Q: What does r²SCAN give for the GdYFe2O6(100) surface [Pmc21, orthorhombic]?
A: The E_surf is 1.39 J/m^2.

Q: What does r²SCAN give for the (01-1) surface of Zn2Ga2S5 [P1]?
A: The E_surf is 0.58 J/m^2.